{"compound": "atomic F on Ru(0001)-(1×1)-H (H in fcc hollows)", "system": "at an adsorbate coverage of 0.99 per square nanometre", "method": "RPBE", "remark": "at best metastable, as a reacted form is lower in r2SCAN+rVV10", "shortest bond from adsorbate F to surface Ru [angstrom]": 2.04}
{"compound": "amorphous SiO₂ with 4.1 OH/nm²", "system": "MoO2Cl2 adsorbed on a full inhibitor layer of pivalic acid (bound by tBuCOOH + OH* → C5H9O2* + H2O; 2.8 per nm²), 1.45 nm² surface unit cell", "method": "transition-state theory on optB88-vdW//r2SCAN+rVV10", "remark": "not checked against measurements; one patch of a glass that a learned potential made; the slab has a lower form; with estimated vibrations", "Arrhenius activation energy of molecular desorption at 400 °C [eV]": 0.72, "log10 of the molecular desorption rate constant in s⁻¹ at 250 °C": 10.7, "log10 of the molecular desorption rate constant in s⁻¹ at 400 °C": 12.3}
{"compound": "oxygen interstitial in low-density a-InGaZnO₄ with a density of 5.53 g cm⁻³", "system": "charge 0, as a peroxide ion, with O bonded to Zn at 2.00 Å, Ga at 2.05 Å, In at 2.38 Å, and O bonded to Zn at 1.97 Å, Zn at 2.11 Å", "method": "DFT (r2SCAN)", "remark": "a learned potential made the glass", "distance between the two bonded oxygen atoms [angstrom]": 1.495, "harmonic frequency of the defect's highest localized mode with the host clamped [1/cm]": 846, "mean Bader atomic charge QB of the specified O atoms [e]": -0.71}
{"compound": "Si(100)-(2×1), with one NH2 and one H on each dimer, and every NH2 on the same side of the row", "system": "band of the symmetric N-H stretch of NH2 bonded to Si (the lower in wavenumber of 2 such; one mode per cell) at the reacting site after the step N-H* + MoO2Cl2 → N-MoO2Cl* + HCl, 1.2 nm² cell", "method": "DFT (PBEsol)", "remark": "not checked against measurements; the product may have lower forms", "absolute IR intensity A per cell (E-field perpendicular to the surface) [km/mol]": 2.3}
{"compound": "amorphous indium gallium zinc oxide with an atomic ratio of In:Ga:Zn = 1:3:2", "system": "O atom (bonded to 2 Ga and 1 Zn at 1.86 to 1.96 Å), quenched structure 5, no defects", "method": "LAK on r2SCAN geometries", "remark": "such values missed their lab check; a learned potential made the glass", "¹⁷O quadrupole coupling C_Q (eQV_zz/h) [MHz]": 4.67}
{"compound": "aqueous-phase F⁻ attack that cleaves the Si–N bond of the SiN_x model cluster Si(OH)₃-NHSiH₃", "system": "no further explicit waters, etchant at 1 mol/L, associative path", "method": "r2SCAN-D4/SMD//B3LYP-D4", "remark": "this method missed its lab check; with so few waters the separated reactants lie too high, so the etchant seems too reactive", "reactant-complex free energy at 25 °C, referenced to the free reactants [kJ/mol]": -47.2, "Gibbs free energy change at 25 °C from the separated reactants to transition state 1 (Si-F bond-forming step) [kJ/mol]": -23.6, "ΔG(INT) vs. separated reactants (adduct, 25 °C) [kJ/mol]": -55.3, "Gibbs free energy ΔG at 25 °C of the second transition state, in which the Si–N bond breaks and H is transferred, referenced to infinitely separated reactants [kJ/mol]": 15.8, "Gibbs free energy of the product complex relative to the separated reactants at 25 °C [kJ/mol]": -63.5}
{"compound": "protolytic elimination of HBr from MoO₂Br₂ + N₂H₄ to form MoO₂(NH₂NH)Br in the gas phase", "method": "transition-state theory with Eckart tunneling on ωB97M-V//ωB97X-D3(BJ)", "remark": "this method missed its lab check on rates", "log10 per-collision reaction probability (HPL, 100 °C)": -7.0, "log10 per-collision reaction probability (HPL, 200 °C)": -6.8, "log10 per-collision reaction probability (HPL, 300 °C)": -6.7, "log10 per-collision reaction probability (HPL, 400 °C)": -6.6}
{"compound": "interstitial molecular O₂ in amorphous indium zinc oxide (In:Zn = 1:2)", "system": "site bordering a void, geometry at charge 0: spin-triplet O₂, both O atoms without metal bonds", "method": "HISS", "remark": "a learned potential made the glass; not checked against measurements, and a related check on crystals missed; one site in one model", "effective electron–electron correlation energy U [eV]": -0.22}
{"compound": "InAl7N8", "space_group": "Cm", "system": "Bi on Al's site, an ordered alloy, on the 2a site with 4 N neighbours at a mean 1.91 Å", "method": "G0W0@r2SCAN + r2SCAN relaxation energies", "remark": "spin-orbit coupling matters here, and is left out; the host's gap may be too narrow; not converged with the cell's size; not checked against measurements", "charge-state transition level (+/2+) referenced to the VBM [eV]": 1.69, "charge-state transition level (0/+) referenced to the VBM [eV]": 2.41}
{"compound": "the coincidence interface of CoAl(110) with Si-terminated 3C-SiC(111)", "system": "matched at 8:11 surface cells, rotated by 12.4°, SiC strained by 3.1% and -3.3%", "method": "r2SCAN+rVV10", "remark": "not checked against measurements; an idealized interface; the interface was relaxed in a higher electronic state; its electronic or magnetic state is unsure", "W_sep for cleavage within the CoAl, interfacial CoAl layer left on the interface [J/m^2]": 4.40}
{"compound": "wurtzite AlN doped with 8.33% B on the cation sites, with the dopants aligned in continuous columns along the c axis", "system": "no applied stress or strain, Al₄₄B₄N₄₈ cell, mono-domain", "method": "r2SCAN+rVV10", "clamped-ion term e33^(0) [C/m²]": -0.43, "e33, ionic part [C/m²]": 1.91, "C33 (clamped-ion) [GPa]": 492}
{"compound": "amorphous In-Ga-Zn oxide (In:Ga:Zn = 1:1:2)", "system": "O atom (neighbours Zn at 1.90 Å (which has 2 O), Ga at 1.97 Å (5 O), Zn at 2.07 Å (3 O), Zn at 2.16 Å (5 O); 2.45 Å from the defect) at an O vacancy holding one H (charge 0; as H on metal; the missing O was bonded to 1 Ga and 3 Zn; nearest metals Zn at 1.8 Å, Ga at 1.8 Å, Zn at 2.9 Å, Zn at 3.4 Å and Zn at 3.4 Å)", "method": "LAK on r2SCAN geometries", "remark": "a learned potential made the glass; this form is never the stable one in HSE06", "integrated s spin density within the atom's PAW sphere [electrons]": 0.004, "p-orbital spin population in the atom's PAW sphere [electrons]": 0.052}
{"compound": "gas-phase reaction MoO2Br2 + HOSiH2OSiH2OH → MoO2(OSiH2OSiH2OH)Br + HBr", "system": "second reactant: a molecular model of a pair of neighbouring silanols; surface modeled: silica", "method": "transition-state theory with Eckart tunneling on ωB97M-V//ωB97X-D3(BJ)", "remark": "not checked against measurements; a proton relay through the neighboring OH wasn't searched, and can be far lower; another of the model's groups binds in the highest saddle, which may lie too low", "log10 per-collision reaction probability (HPL, 100 °C)": -7.7, "log10 per-collision reaction probability (HPL, 200 °C)": -7.7, "log10 per-collision reaction probability (HPL, 300 °C)": -7.6, "log10 per-collision reaction probability (HPL, 400 °C)": -7.5}
{"compound": "Al1 Ru1", "space_group": "Pm3̄m, no. 221", "system": "crystal surface cut parallel to the (5 1̄ 1) plane, unreconstructed, vicinal to Al-ended (100), lowest-energy edge termination in PBEsol at midway chemical potentials, whose least coordinated atom is Al with 6 neighbours, stoichiometric", "method": "RPBE on rescaled PBEsol geometries", "remark": "not checked against measurements", "surface energy σ (chemical potentials midway between the pure elements' limits) [J/m^2]": 1.5}
{"compound": "the aqueous cleavage of the Si-H bond of Si(GeH3)(OH)2-H (a cluster model of SiGe) by water", "system": "3 further explicit waters, in pure water, associative path", "method": "LC-ωPBE-D3(BJ)/SMD//B3LYP-D4", "remark": "this method missed its lab check; in ωB97M-V/SMD it lies below a neighboring minimum, so is no barrier from that side", "ΔG‡(TS1) relative to separated reactants (Si–O formation + 2 H transfers, 25 °C) [kJ/mol]": 87.7}
{"compound": "S-substitutional Cl in freestanding ML GaS", "method": "r2SCAN+rVV10", "remark": "not checked against measurements", "E_f (q = 0) relative to Cl₂ gas and α-S [eV]": 1.16}
{"compound": "amorphous Si₃N₄ surface with 4.3 NH₂ nm⁻² and 4.3 NH nm⁻²", "system": "reaction N-H* + Hf(OtBu)4 → N-Hf(OtBu)3* + tBuOH (Hf(OtBu)4 = tetrakis(tert-butoxo)hafnium) at a full inhibitor layer of acetic acid (bound by AcOH + NH2* → C2H3O2* + NH3; 4.3 per nm²), less one molecule per cell,, 1.16 nm² surface unit cell", "method": "ωB97M-V//r2SCAN+rVV10", "remark": "not checked against measurements; its edge-sharing tetrahedra may be unusually reactive; one patch of a glass that a learned potential made; the slab has a lower form", "transition-state level, with the zero of energy at the separated reactants [eV]": 0.60, "ΔETS, inhibited minus uninhibited surface, each at its best site [eV]": 1.68, "energy change of reaction from isolated reactants to adsorbed products [eV]": 0.37, "overall reaction energy, separated reactants to separated products [eV]": 0.40}
{"compound": "amorphous HfO₂ with 6.7 OH/nm²", "system": "reaction O-H* + Ru(tmm)(CO)3 → O-Ru(CO)3(tmm·H)* (Ru(tmm)(CO)3 = tricarbonyl(trimethylenemethane)ruthenium), 1.19 nm² surface unit cell", "method": "r2SCAN+rVV10", "remark": "not checked against measurements; one patch of a glass that a learned potential made", "energy change of reaction from isolated reactants to adsorbed products [eV]": -0.68}
{"compound": "wurtzite AlN", "space_group": "P6₃mc, no. 186", "system": "Ca–vacancy pair moving on the Al sublattice, path: the lowest for long-range travel within one plane, charge -4", "method": "hybrid DFT (HSE06)", "remark": "the pair may not be bound; not checked against measurements", "lowest principal value of the elastic dipole difference, saddle point minus orientation-averaged ground state (positive = expansive) [eV]": -12.8, "intermediate principal component of the activation elastic dipole, saddle point minus orientation-averaged ground state (positive if it expands the crystal) [eV]": 0.5, "maximum eigenvalue of the elastic dipole difference P_saddle − ⟨Pgs⟩, with ⟨ ⟩ the average over orientations (positive = expansive) [eV]": 6.1}
{"compound": "isolated Mn⁰–Re⁰ atom pair", "system": "lowest-lying state found, central collision (b = 0), energy in the centre-of-mass frame", "method": "scalar-relativistic PBE0", "remark": "not checked against measurements; lacks spin-orbit coupling, which matters here", "distance of closest approach at 1 eV [angstrom]": 1.891, "distance of closest approach at 3 eV [angstrom]": 1.670, "distance of closest approach at 10 eV [angstrom]": 1.450, "distance of closest approach at 30 eV [angstrom]": 1.264, "distance of closest approach at 100 eV [angstrom]": 1.045}
{"compound": "pristine TiN(100)", "system": "inhibitor layer of butylphosphonic acid (bound by BuPO3H2 → PC4H10O3* + ½ H2), 0.6 molecules per nm² in a 1.78 nm² surface cell", "method": "r2SCAN+rVV10", "remark": "its electronic state is in doubt", "E_vac − EF [eV]": 2.83}
{"compound": "a (001) superlattice of rutile TiO2 and HfO2", "system": "3 and 3 cation planes in turn, stress-free, space group Amm2, the ideal rutile cell's axes a ≤ b, single domain at 0 K and fixed strain", "method": "DFT (LDA)", "remark": "the same calculation in r2SCAN+rVV10 missed its lab check; functionals give different space groups; the cell is polar, so this may be a frozen ferroelectric's response; undoped rutile TiO2 comes out much too soft", "dielectric constant κ normal to the layers, averaged over the field range ±1 MV/cm": 62.6, "out-of-plane ΔP at E = 1 MV/cm [μC cm⁻²]": 5.46, "Wst (1 MV/cm, E ⊥ layers) [J/cm³]": 2.71}
{"compound": "Si2ON2", "space_group": "Cmc21", "system": "B on O's site, with the pure elements as reservoirs", "method": "hybrid DFT (HSE06)", "remark": "not checked against measurements", "defect formation energy at mid-gap [eV]": 8.90, "most stable charge state with the Fermi level at midgap [e]": 0.00, "defect formation energy at the valence band maximum (q = +3) [eV]": 4.48, "defect formation energy at the valence band maximum (q = +1) [eV]": 6.38, "defect formation energy at the valence band maximum (q = 0) [eV]": 8.90, "defect formation energy at the valence band maximum (q = -1) [eV]": 12.58}
{"compound": "HCl attack on a GeH₂(SiH₃)-SiH₃ cluster representing SiGe with Ge–Si bond rupture in aqueous medium", "system": "3 additional explicit water molecules, 1 M preassociated etchant, direct pathway without adduct formation", "method": "B3LYP-D4/C-PCM", "remark": "this method missed its lab check; ωB97M-V's barriers for Ge and SiGe are far above those from measured etch rates", "free energy rise between the two structures that determine the ωB97M-V barrier (25 °C) [kJ/mol]": 158.7}
{"compound": "Pca2₁ ZrO₂:N (3.12% anion-site substitution, 1.56% of O sites vacant for charge compensation)", "system": "0% biaxially strained (001) film, modeled with a cell of Zr₃₂O₆₁N₂", "method": "DFT (LDA)", "remark": "not checked against measurements", "average low-frequency dielectric constant at constant strain": 24.6, "out-of-plane static relative permittivity of the film, strain-clamped": 26.4, "mean electronic dielectric constant": 5.59, "clamped static relative permittivity along a (long axis)": 21.4, "clamped static relative permittivity along b": 25.9, "low-frequency dielectric constant along [001], the polar axis, at constant strain": 26.4}
{"compound": "MoO(CH₂CHCH₂)* → Mo(CH₂CHCH₂)* + O* on Mo(110)", "method": "RPBE//rev-vdW-DF2", "reaction barrier measured from the adsorbed reactant [eV]": 0.82}
{"compound": "Mo1 Si2", "space_group": "I4/mmm, no. 139", "system": "neutral vacancy on the Si sublattice (V_Si)", "method": "PBEsol on r2SCAN geometries", "remark": "not checked against measurements; may not be converged with the cell's size", "formation energy with μ_Si = E_bulk(Si) [eV]": 2.60}
{"compound": "amorphous indium gallium zinc oxide with an atomic ratio of In:Ga:Zn = 1:4:1", "system": "H atom (of a hydroxyl; nearest O at 0.994 and 1.70 Å; its O has Ga at 1.86 Å (which has 4 O), In at 2.11 Å (5 O)) at interstitial H (charge -1; as a hydroxyl; nearest metals Ga at 2.4 Å, In at 2.4 Å, Ga at 2.6 Å, Ga at 2.7 Å and Ga at 3.3 Å)", "method": "DFT (r2SCAN)", "remark": "such values missed their lab check, which had only other elements; a learned potential made the glass; metals trap two of the electrons, and in HSE06 such forms are almost never as stable as charge +1; includes a lasting rearrangement of the glass", "²H QCC (C_Q) [MHz]": 0.208, "asymmetry parameter η of the electric field gradient tensor": 0.13}
{"compound": "the gas-phase reaction SiH3(CH2Ph) → SiH2 + toluene", "method": "r2SCAN-D4//PBE0-D3(BJ)", "reaction enthalpy at 298 K [kJ/mol]": 245.2}
{"compound": "the L12 Al3Sc(111) / about 5 Å of melt-quenched TaN / L12 Al3Sc(111) junction", "system": "the lowest in energy of 3 small samples, listed from the bottom up, close-packed rows parallel, the two leads aligned", "method": "DFT (PBEsol)", "remark": "the same calculation in r2SCAN missed its lab check; a learned potential made the glass; the film has reacted with the leads; the parted faces rebuild", "relaxed work of separation at the weakest unrelaxed cut [J/m^2]": 2.48}
{"compound": "one antimony atom on an unsupported, defect-free hexagonal bilayer of SiO₂", "method": "r2SCAN+rVV10", "remark": "this method missed its lab check", "binding energy at the most stable site, relative to the free atom (positive = bound) [eV]": 0.15, "energy change on moving one Sb atom from the bulk to its most stable site [eV]": 2.64}
{"compound": "interstitial N at the Σ9 symmetric tilt grain boundary (221)[11̄0] in NiAl (CsCl prototype)", "system": "areal solute density 1/0.74 nm⁻²", "method": "RPBE", "remark": "not checked against measurements; the cut leaves faces that lie above the crystal's plain ones", "Rice-Wang strengthening energy per solute atom (positive = strengthening, negative = embrittling), solute in its most stable site on either fracture surface [eV]": -0.67}